DFT results

Crystal & Space group & Case & Functional & Remark & Result \\
\hline
C$_{2}$H$_{6}$_ad → 2 CH$_{3}$_ad on Mo(321) & - & - & RPBE//rev-vdW-DF2 & not checked against measurements & reaction energy (each species adsorbed separately) -0.91 eV \\
aqueous cleavage of the Si-O bond of Si(CH=CH2)(OH)2-OSiH3 (a cluster model of a low-k film or a silane's monolayer) by HF2⁻ & - & 3 further explicit waters, etchant at 1 mol/L, associative path & PBE0-D3(BJ)/SMD//B3LYP-D4 & this method missed its lab check & Gibbs energy of the reactant complex relative to the separated reactants (25 °C) 9.0 kJ/mol; Gibbs energy of the first transition state relative to the separated reactants (Si-F forms, 25 °C) 53.5 kJ/mol; Gibbs energy of the intermediate relative to the separated reactants (adduct, 25 °C) 41.6 kJ/mol; Gibbs energy of the second transition state relative to the separated reactants (Si-O breaks and H transfer, 25 °C) 50.9 kJ/mol; Gibbs energy of the product complex relative to the separated reactants (25 °C) 10.1 kJ/mol \\
bare Si(001)-2×1 & - & band of the Si-H stretch of SiH bonded to three Si (one mode per cell) at the reacting site after the step Si2H6(g) → Si2H5* + H* (at the two atoms of one dimer (bare Si and bare Si)), 2.4 nm² cell & PBEsol & the product may have lower forms & mean length of the stretching bonds 1.508 Å \\
thermal ALD of PtSi on Si-terminated PtSi(011) (axes b < a < c) from Pt(CH2CHCH2)2, then SiH2Cl2 & - & doses: 10 Pa for 2 s then 100 Pa for 10 s, with 5 s purges & a mean-field microkinetic model on rev-vdW-DF2 (worse than guessing on published processes) & this model missed its lab check; growth from the precursor alone may be false; the model has no sink for the precursor's carbon, so any that stays limits growth; saturation is unsure, as dense layers rebuild the surface; no growth of PtSi, with solid C favoured; that may be false, as this functional puts deposition too far uphill; not yet steady & net Pt growth per cycle (200 °C) 0.0054 atoms/nm²; net Si growth per cycle (200 °C) 0.00 atoms/nm²; net Pt growth per cycle (300 °C) 0.010 atoms/nm²; net Si growth per cycle (300 °C) 0.00 atoms/nm²; net Pt growth per cycle (400 °C) 0.076 atoms/nm²; net Si growth per cycle (400 °C) 0.035 atoms/nm² \\
gaseous Li(NEt2) & - & - & PBE0-D3(BJ) & - & dipole moment 4.89 D; HOMO energy -4.25 eV; theoretical HOMO-LUMO gap 3.21 eV; zero-point energy 358.8 kJ/mol; standard entropy at 298 K 354 J/(mol K); harmonic wavenumber of the strongest infrared band 2884 cm-1 \\
adsorbate-free Ir(111) & - & surface Ir atom (bonded to 9 Ir, and to Ta of the adsorbate; 0.1 Å above the adsorbate-free surface's top heavy atom) beside intact adsorbed Ta(NMe2)5, coverage 0.98 per nm² & r2SCAN ΔSCF on r2SCAN+rVV10 geometries & its lab check passed, but had no case like this; partly dissociated, with a bond stretched by over 18% & core-level Ir 4f7/2 binding energy (from the Fermi level, calibrated to one measured line) 60.32 eV; core-level Ir 4f7/2 binding-energy shift (relative to the substrate's own line) -0.49 eV; initial-state part of the Ir 4f7/2 shift (relative to the substrate's own line) -0.60 eV; final-state (screening) part of the Ir 4f7/2 shift (relative to the substrate's own line) 0.11 eV \\
amorphous In-Ga-Zn oxide (In:Ga:Zn = 4:1:1) & - & In atom (neighbours O at 2.05, 2.14, 2.16 and 2.25 Å; nearest metal In at 3.38 Å; 1.98 Å from the defect) at an O vacancy (charge +1; the missing O was bonded to 2 In and 1 Ga; nearest metals In at 1.9 Å, In at 2.0 Å, Ga at 2.8 Å, In at 3.2 Å and In at 4.0 Å) & LAK on r2SCAN geometries & a learned potential made the glass; it may ionize in a larger cell; this form is never the stable one in HSE06 & net s spin on the atom (in its PAW sphere) 0.055 electrons; net p spin on the atom (in its PAW sphere) 0.051 electrons; net d spin on the atom (in its PAW sphere) 0.007 electrons \\
fluorinated ($\bar{1}$11) facet of m-HfO$_{2}$ carrying 18.3 F per square nanometre & - & ligand transfer F* + Si(CH3)4 → CH3* + SiF(CH3)3, which hands CH3 to a top Hf atom (originally bonded to 5 F and 3 O), 1.31 nm² cell & HSE06-D3(BJ)//r2SCAN+rVV10 & r2SCAN+rVV10 missed its lab check on barriers; a higher saddle may lie on the way; other bonds change too; the starting site has a lower form; the surface is metastable, as it has a lower form & activation barrier (from the adsorbed state) 1.59 eV; transition-state energy (relative to the separated reactants) 1.10 eV; reverse barrier (from the adsorbed products) 0.94 eV \\
SiClF3 adsorbed on Si-terminated ZrSi2(021) (axes c < a < b) & - & - & detailed balance with unit sticking on optB88-vdW//rev-vdW-DF2 & the same calculation in rev-vdW-DF2 missed its lab check on binding energies & log10 of the desorption rate constant in s⁻¹ (200 °C) 12.7; log10 of the desorption rate constant in s⁻¹ (300 °C) 13.1; log10 of the desorption rate constant in s⁻¹ (400 °C) 13.4 \\
3C-SiC & - & point defect Bi$_{Si}$, charge +1, no free-carrier scattering, 1e20 defects/cm³ & PBEsol (partly with r2SCAN force constants) + T-matrix and Boltzmann transport & the same calculation in r2SCAN missed its lab check on dopants that give free carriers; from a small supercell, whose images affect the defect strongly & lattice thermal conductivity at 300 K (with only the defect's mass change) 159 W/(m K) \\
substitutional fluorine impurity (F_O) in an amorphous oxide of Ga and Zn in the atomic ratio 5:1 & - & at an O site originally bonded to Ga at 1.83 Å, Ga at 1.84 Å, Ga at 1.92 Å & HSE06 (relaxed in HSE06) & a learned potential made the glass; not checked against measurements; one site in one model; the ion has left its site, so it's more like an interstitial near a neutral vacancy & transition level below conduction band (+1/-1) 0.25 eV \\
lutetium and tantalum co-doped tetragonal-phase Hf$_{0.5}$Zr$_{0.5}$O$_{2}$ (P42/nmc), at 3.12% and 3.12% of cation sites, respectively & - & stress-free, one quasi-random Hf15Zr15LuTaO64 cell & r2SCAN & the same calculation in r2SCAN+rVV10 missed its lab check; functionals disagree widely & mean static permittivity (at fixed strain) 93.8; lowest principal static permittivity (at fixed strain) 18.1; middle principal static permittivity (at fixed strain) 109.1; highest principal static permittivity (at fixed strain) 154.3 \\
F⁻ formation from gaseous MoF$_{2}$Cl by electron-induced ion-pair dissociation, leaving MoFCl⁺ & - & - & B2GP-PLYP-D3(BJ)//ωB97X-D3(BJ) & not checked against measurements & thermochemical threshold energy at 0 K 10.65 eV \\
Al/Ni-terminated D513 Ni2Al3(10-10) with a flat, clean surface & - & cut with its top layer 1.16 Å above the next (Al/Ni) layer, primitive surface cell & r2SCAN & - & relaxation of the top interlayer spacing (negative if it contracts) -18.4 % \\
monoclinic ZrO$_{2}$ & No. 14 & (Cl$_{O}$ + H$_{i}$) complex, in its lowest form at each charge & HSE06 & not checked against measurements & relaxation volume (charge +2, Fermi level at the valence band top) 5.8 Å³; relaxation volume (charge +2, Fermi level at the conduction band bottom) 4.7 Å³; slope of the formation energy with tensile biaxial strain in the (001) plane (charge +2, Fermi level at the valence band top) -219 meV/%; slope of the formation energy with tensile strain under uniaxial stress along [100] (charge +2, Fermi level at the valence band top) 36 meV/% \\
gas-phase reaction ScCp2(OtBu) → ScCp2 + OtBu & - & - & CCSD(T)//PBE0-D3(BJ) & not checked against measurements & bond dissociation enthalpy at 298 K 469.6 kJ/mol \\
the reaction RuO3(OH)* → RuO4* + H* on Ru(10-15) & - & - & rev-vdW-DF2 & this method missed its lab check & activation barrier from the adsorbed reactant 1.00 eV \\
gaseous cod & - & 10 Pa in 100 Pa of N2, cod: 1,5-cyclooctadiene & unimolecular rate theory on ωB97M-V//PBE0-D3(BJ) & this method missed its lab check on main-group rates; faster routes may be missing & log10 of the total one-step unimolecular decomposition rate in s⁻¹ (100 °C) -27.3; log10 of the total one-step unimolecular decomposition rate in s⁻¹ (200 °C) -18.8; log10 of the total one-step unimolecular decomposition rate in s⁻¹ (300 °C) -13.2; log10 of the total one-step unimolecular decomposition rate in s⁻¹ (400 °C) -9.2; temperature at which the total one-step unimolecular decomposition rate reaches 0.01 s⁻¹ 675 °C \\
ZnInGaO$_{4}$ & No. 160 & point defect Na$_{Ga}$, ordered model, charge -2, no free-carrier scattering, 1e20 defects/cm³, 300 K, relaxation-time approximation & r2SCAN + T-matrix and Boltzmann transport & this method missed its lab check on dopants that give free carriers; the defect's scattering is probably a little low; the real, disordered material conducts heat much less well & phonon frequency (below which 50% of the heat is carried) 1.5 THz; phonon mean free path (below which 50% of the heat is carried) 210 nm \\
amorphous carbon hydrogenated to 36 at.% H (model composition C$_{96}$H$_{54}$) & - & one HF molecule, at one cell's lowest site, centred 2.38 Å from the nearest atom of the undisturbed glass, closest contact H to C 2.12 Å & rev-vdW-DF2 on r2SCAN+rVV10 geometries & not checked against measurements; the glass is a bond-switching model & solution energy (from the free gas, negative if bound) -0.50 eV \\
TaN & P-6m2 & WC-type structure, in compression along [2-1-10], other stresses relaxed & r2SCAN & - & transverse strain (along [0001], at 0.8% compressive strain) 0.1 %; transverse strain (along [0001], at 2% compressive strain) 0.3 %; transverse strain (along [0001], at 4% compressive strain) 0.6 %; transverse strain (along [0001], at 6% compressive strain) 0.9 %; transverse strain (along [0001], at 8% compressive strain) 1.3 %; transverse strain (along [0001], at 10% compressive strain) 1.6 % \\
reaction cyclo[CH2CHCHCHCHCH]* → C6H6* + H* on Si-terminated Mo5Si3(110) & - & - & rev-vdW-DF2 & not checked against measurements & reaction energy (each species adsorbed separately) -0.10 eV \\
gaseous GeH2(NH2)2 & - & name: diaminogermane & ωB97X-D3(BJ) & - & Ge-H distance (center to ligand) 1.543 Å; Ge-N distance (center to ligand) 1.832 Å; H-Ge-H angle 110 degrees; smallest H-Ge-N angle 105 degrees; largest H-Ge-N angle 116 degrees; N-Ge-N angle 104 degrees \\
t-phase (P42/nmc) ZrO$_{2}$ with Al and Si dopants on 6.25% and 3.12% of the cation sites and compensating vacancies on 1.56% of the O sublattice & - & stress-free, one quasi-random Zr29Al2SiO63 cell & r2SCAN & not checked against measurements; the tetragonal cell is distorted, and is tetragonal only on average; the cell is held, and may deform if free & mean optical permittivity 4.87 \\